First-principles data

| compound | space group | method | result | observed |
|---|---|---|---|---|
| Y3NiAl5 | P-62m | r2SCAN | ρ_calc 4.240 g cm⁻³; average distance from each atom to its closest neighbor 2.736 Å; unit-cell edge length a 6.956 Å; c 4.302 Å; average distance from the Y site to its first coordination shell 2.804 Å | - |
| Sc3AlGeO8 | Cm | r2SCAN | ρ_calc 4.103 g cm⁻³; average distance from each atom to its closest neighbor 1.929 Å; cell parameter along the b axis 3.019 Å; c 9.888 Å; conventional-cell β 123.3 deg; mean bond length at the Al site for 4-fold coordination 1.926 Å | - |
| Lu4HfZrN6 | C2/m | r2SCAN | ρ_calc 11.51 g cm⁻³; average distance from each atom to its closest neighbor 2.305 Å; unit-cell edge length a 17.18 Å; cell parameter along the b axis 3.290 Å; c 5.702 Å; conventional-cell β 109.4 deg | - |
| AlIn3Si2S2 | C2 | r2SCAN | ρ_calc 3.971 g cm⁻³; average distance from each atom to its closest neighbor 2.451 Å; unit-cell edge length a 13.26 Å; cell parameter along the b axis 5.926 Å; c 5.788 Å; conventional-cell β 115.3 deg | - |
| Y2In2SeS5 | Cm | r2SCAN+D3(BJ) | ρ_calc 4.149 g cm⁻³; average distance from each atom to its closest neighbor 2.538 Å; unit-cell edge length a 19.73 Å; cell parameter along the b axis 4.025 Å; c 6.968 Å; conventional-cell β 110.7 deg | - |
| HfNBr | P4/nmm | PBEsol | ρ_calc 7.785 g cm⁻³; average distance from each atom to its closest neighbor 2.435 Å; unit-cell edge length a 3.660 Å; c 8.676 Å; avg. NN distance at the Hf site (4 neighbors) 2.086 Å | - |
| In5PBi2Sb2 | R3m | r2SCAN | ρ_calc 6.097 g cm⁻³; average distance from each atom to its closest neighbor 2.774 Å; unit-cell edge length a 4.600 Å; c 56.48 Å; average distance from the In site to its first coordination shell 2.814 Å | - |
| Sc2Cl2I3Br | P1 | HSE06+D3 | ρ_calc 3.599 g cm⁻³; average distance from each atom to its closest neighbor 2.659 Å; unit-cell edge length a 6.747 Å; cell parameter along the b axis 6.887 Å; c 7.276 Å; mean bond length at the I site for 2-fold coordination 2.876 Å | - |
| TiNb2N3 | P6_3/mmc | r2SCAN | ρ_calc 7.421 g cm⁻³; average distance from each atom to its closest neighbor 2.172 Å; unit-cell edge length a 2.957 Å; c 16.29 Å; avg. NN distance at the Ti site (6 neighbors) 2.155 Å | - |
| SrTiO3 | R-3 | HSE06 | ρ_calc 4.612 g cm⁻³; average distance from each atom to its closest neighbor 1.997 Å; unit-cell edge length a 5.366 Å; c 15.90 Å; avg. NN distance at the Sr site (6 neighbors) 2.515 Å | SrTiO3 (Pm-3m): density = 5.13 g/cm³ (synthetic) |
| Ta6CN5 | P-6m2 | r2SCAN | ρ_calc 14.86 g cm⁻³; average distance from each atom to its closest neighbor 2.218 Å; unit-cell edge length a 2.954 Å; c 17.27 Å; avg. NN distance at the Ta site (6 neighbors) 2.232 Å | - |
| Ir2Ni4In2BC | I4/mmm | r2SCAN | ρ_calc 11.56 g cm⁻³; average distance from each atom to its closest neighbor 2.123 Å; unit-cell edge length a 5.569 Å; c 8.071 Å; mean bond length at the B site for 6-fold coordination 2.016 Å; mean bond length at the C site for 6-fold coordination 1.955 Å | - |
| Al3BSbAs3 | Amm2 | r2SCAN | ρ_calc 4.159 g cm⁻³; average distance from each atom to its closest neighbor 2.305 Å; unit-cell edge length a 3.937 Å; cell parameter along the b axis 7.895 Å; c 11.26 Å; average distance between each Sb atom and its closest neighbour 2.367 Å | - |
| CaPd3Au2 | P6/mmm | r2SCAN | ρ_calc 11.01 g cm⁻³; average distance from each atom to its closest neighbor 2.780 Å; unit-cell edge length a 5.388 Å; c 4.520 Å; avg. NN distance at the Ca site (18 neighbors) 3.381 Å | - |
| SrLa2TiO6 | C2/m | HSE06 | ρ_calc 5.838 g cm⁻³; average distance from each atom to its closest neighbor 2.091 Å; unit-cell edge length a 10.04 Å; cell parameter along the b axis 5.801 Å; c 5.845 Å; conventional-cell β 121.7 deg | - |
| Mg3Pd4In2 | P-3m1 | r2SCAN | ρ_calc 7.913 g cm⁻³; average distance from each atom to its closest neighbor 2.739 Å; unit-cell edge length a 4.531 Å; c 8.595 Å; avg. NN distance at the In site (7 neighbors) 2.789 Å | - |
| BaCaTi2O6 | R3 | r2SCAN | ρ_calc 4.669 g cm⁻³; average distance from each atom to its closest neighbor 2.004 Å; unit-cell edge length a 5.365 Å; c 15.80 Å; mean bond length at the Ca site for 6-fold coordination 2.366 Å; mean bond length at the Ba site for 6-fold coordination 2.695 Å | - |
| Pb3Ge5 | R3m | r2SCAN | ρ_calc 7.189 g cm⁻³; average distance from each atom to its closest neighbor 2.634 Å; unit-cell edge length a 3.942 Å; c 50.71 Å; avg. NN distance at the Pb site (4 neighbors) 3.198 Å | - |
| Si2GeO6 | Cm | r2SCAN | ρ_calc 4.792 g cm⁻³; average distance from each atom to its closest neighbor 1.798 Å; unit-cell edge length a 13.19 Å; cell parameter along the b axis 2.734 Å; c 4.324 Å; conventional-cell β 92.68 deg | - |
| Ba2SrCaTe4 | Cmmm | HSE06 | ρ_calc 4.779 g cm⁻³; average distance from each atom to its closest neighbor 3.381 Å; unit-cell edge length a 9.645 Å; cell parameter along the b axis 13.63 Å; c 4.824 Å; mean bond length at the Ba site for 6-fold coordination 3.410 Å | - |
| CaZnAl | P4/nmm | r2SCAN | ρ_calc 3.238 g cm⁻³; average distance from each atom to its closest neighbor 2.802 Å; unit-cell edge length a 4.384 Å; c 7.067 Å; avg. NN distance at the Al site (4 neighbors) 2.625 Å | - |
| BaTiO3 | R-3 | r2SCAN | ρ_calc 5.383 g cm⁻³; average distance from each atom to its closest neighbor 2.048 Å; unit-cell edge length a 5.435 Å; c 16.87 Å; avg. NN distance at the Ba site (6 neighbors) 2.707 Å | BaTiO3 (P4mm): density = 5.9 g/cm³ (single crystal, given as specific gravity) |
| Pb2Sn2SeSTe2 | Pm | HSE06 | ρ_calc 6.952 g cm⁻³; average distance from each atom to its closest neighbor 2.952 Å; unit-cell edge length a 7.596 Å; cell parameter along the b axis 4.389 Å; c 7.730 Å; conventional-cell β 109.3 deg | - |
| SnP | R3m | r2SCAN+D3(BJ) | ρ_calc 4.692 g cm⁻³; average distance from each atom to its closest neighbor 2.530 Å; unit-cell edge length a 3.916 Å; c 23.93 Å; avg. NN distance at the Sn site (4 neighbors) 2.611 Å | SnP (hexagonal): density = 4.98 g/cm³ (298 K) |
| Ba3As2Sb | P-62m | r2SCAN | ρ_calc 4.863 g cm⁻³; average distance from each atom to its closest neighbor 3.035 Å; unit-cell edge length a 8.973 Å; c 6.696 Å; average distance from the Sb site to its first coordination shell 2.822 Å | - |
| Li2YAlSeS3 | Pm | r2SCAN | ρ_calc 3.336 g cm⁻³; average distance from each atom to its closest neighbor 2.549 Å; unit-cell edge length a 6.570 Å; cell parameter along the b axis 3.748 Å; c 6.587 Å; conventional-cell β 110.6 deg | - |
| SrIr2Ge2 | I4/mmm | r2SCAN | ρ_calc 10.77 g cm⁻³; average distance from each atom to its closest neighbor 2.626 Å; unit-cell edge length a 4.200 Å; c 10.79 Å; avg. NN distance at the Ir site (4 neighbors) 2.460 Å | - |
| LaAlTa2O8 | P2/m | r2SCAN | ρ_calc 7.380 g cm⁻³; average distance from each atom to its closest neighbor 1.979 Å; unit-cell edge length a 4.699 Å; cell parameter along the b axis 3.142 Å; c 9.994 Å; conventional-cell β 90.33 deg | - |
| Ga5N3P2 | R3m | r2SCAN | ρ_calc 5.133 g cm⁻³; average distance from each atom to its closest neighbor 2.044 Å; unit-cell edge length a 3.446 Å; c 42.72 Å; average distance from the Ga site to its first coordination shell 2.092 Å | - |
| CoIrPt8 | P4/m | r2SCAN | ρ_calc 20.26 g cm⁻³; average distance from each atom to its closest neighbor 2.724 Å; unit-cell edge length a 6.168 Å; c 3.903 Å; mean bond length at the Co site for 12-fold coordination 2.733 Å; mean bond length at the Ir site for 12-fold coordination 2.773 Å | - |
| ordered ZnS0.75Se0.25 | I4/mmm | r2SCAN | ρ_calc 5.374 g cm⁻³; average distance from each atom to its closest neighbor 2.529 Å; unit-cell edge length a 5.132 Å; c 10.25 Å; avg. NN distance at the Zn site (6 neighbors) 2.565 Å | - |
| Na2CdSnSTe3 | Cm | PBEsol | ρ_calc 4.496 g cm⁻³; average distance from each atom to its closest neighbor 2.663 Å; unit-cell edge length a 8.317 Å; cell parameter along the b axis 8.842 Å; c 7.466 Å; conventional-cell β 111.4 deg | - |